First-principles data

Within r²SCAN, Sr2Rh2Ir3B4 [C2/m] is found to have a theoretical band gap of 0.00 eV.

Within HSE06, Sc2OSI2 [P21/m] is found to have a theoretical band gap of 2.77 eV.

Within HSE06, Na3As [Fm-3m] is found to have a theoretical band gap of 0.93 eV.

ScCr2Ga [Fm-3m] was studied in HSE06+D3, where its theoretical band gap equals 1.13 eV.

Within HSE06, Na4Al3Si3O12Cl [P63] is found to have a theoretical band gap of 6.24 eV.

Sr3InRhO6 [R-3c] was studied in r2SCAN+rVV10, where its theoretical band gap equals 2.16 eV.

Within r2SCAN+rVV10, PdBr2 [C2/m] is found to have a theoretical band gap of 0.59 eV.

Within HSE06, PbBeF4 [I-42m] is found to have a theoretical band gap of 6.23 eV.

WB2O6 [Cm] was studied in HSE06, where its theoretical band gap equals 4.55 eV.

TlCuBe2Te4 [I-4] was studied in HSE06, where its theoretical band gap equals 0.74 eV.

SrSnF4 [P4/nmm] was studied in HSE06, where its theoretical band gap equals 4.28 eV.

Within HSE06, Ba2ZrSe4 [I4/mmm] is found to have a theoretical band gap of 0.90 eV.

Within HSE06, Na2TiO3 [C2/c] is found to have a theoretical band gap of 5.21 eV.

Within r²SCAN, Ni2Ir7C [P-3m1] is found to have a theoretical band gap of 0.00 eV.

Rb2TeI2Br4 [I4/m] was studied in HSE06, where its theoretical band gap equals 2.22 eV.

Within r²SCAN, KPd3Bi2 [P6/mmm] is found to have a theoretical band gap of 0.00 eV.

Within r²SCAN, Pt2CdZn [I4/mmm] is found to have a theoretical band gap of 0.00 eV.

LaSnSbO6 [P312] was studied in r²SCAN, where its theoretical band gap equals 4.00 eV.

Within GW (G0W0 from HSE06), KGeSiH [P3m1] (start: HSE06) is found to have a theoretical band gap of 2.12 eV.

Within r2SCAN+rVV10, LiLuPdSn [F-43m] is found to have a theoretical band gap of 0.40 eV.

Within DD-r2SCANH with spin-orbit coupling, La2BeO4 [Pnma] is found to have a theoretical band gap of 6.32 eV.

Within r²SCAN, RbKGe2I6 [P1] is found to have a theoretical band gap of 1.93 eV.

Within r²SCAN, Rb2GaAlF6 [Fm-3m] is found to have a theoretical band gap of 5.20 eV.

Within HSE06, AgHgAlSe3 [C2221] is found to have a theoretical band gap of 1.93 eV.